| crystal | symmetry | functional | energy above the convex hull [meV atom⁻¹] | cohesive energy of the solid [eV per atom] | calculated density [g cm⁻³] |
|---|---|---|---|---|---|
| Rb3EuSi2O7 | P63/mmc | DFT (r2SCAN) | 0.0 | 5.35 | 4.42 |